Simulation summary

Hf4C2TeSe (space group P-6m2) / PBEsol / B0 164 GPa
Cs2NaNbOCl5 (space group I4mm) / r2SCAN (remark: doubtful: the average over energy may be far from the value at the Fermi level itself, and can even change the other way) / average DOS within approximately ±0.2 eV of the Fermi level 0.494 states/eV per atom
silicon(IV) oxide (space group Cc), sheared by +1.5% between the [010] and [001] axes / PBEsol / energy relative to the unstrained structure 0.262 meV per atom / shearing stress 0.363 GPa
Zr2NiAu (space group Pmc2_1) / LDA / average DOS within approximately ±0.2 eV of the Fermi level 0.988 states/eV per atom
Mg8SSe7 (space group P3m1) / GLLB-SC / calculated Eg (direct) 5.114 eV
tetragonal SrHfO3 (space group I4/mcm), -1.5% uniaxial strain along [110] / HSE06 / avg. transverse strain εT 0.265 %
Mn2RuGaN (space group P4/mmm) / PBEsol / total magnetic moment per atom 0.50 μB/atom
Mg3Lu4Al (space group P4/mmm), +2.4% biaxial strain in the (001) plane / HSE06 / calculated band gap 0.00 eV
Ni4Co2AuIn3 (space group Pm), (001) plane strained biaxially by +0.75% / r2SCAN / average DOS within approximately ±0.2 eV of the Fermi level 0.596 states/eV per atom / electron spin polarization in an energy window around EF -26.33 % / maximum local spin moment 2.087 μ_B
YNi4Si6 (space group I-42m) / MS0 / V/N 13.9 Å³/atom
Ni2CdZn2Se5 (space group I-4m2) / r2SCAN / formation energy from the elements -0.52 eV per atom
Pt7Cu (space group Fm-3m), (001) plane strained biaxially by +3% / PBEsol / average DOS within approximately ±0.2 eV of the Fermi level 1.276 states/eV per atom / energy relative to the unstrained structure 20.40 meV per atom / average in-plane normal stress (+ tensile, − compressive) 7.281 GPa
Fe2TeSeS2 (space group Pm), (100) plane strained biaxially by +2% / r2SCAN (remark: doubtful: the gap is so narrow that the bands may be crossed or inverted) / calculated Eg (direct) 0.452 eV
Pt3FeNi4 (space group Pmm2) / PBEsol / average DOS within approximately ±0.2 eV of the Fermi level 1.344 states/eV per atom / electron spin polarization in an energy window around EF -58.42 % / GH 89.99 GPa / Young's modulus E in the Hill approximation 239.8 GPa / maximum local spin moment 2.902 μ_B / polycrystalline Poisson's ratio ν (Hill average) 0.333
In2SnF6 (space group C2/m) / PET-OMat-S (machine-learned potential) (remark: without LO-TO splitting) / ω_max(Γ) 500 cm⁻¹
HgCd3SeTe3 (space group Cm) / HSE06 / V/N 33.8 Å³/atom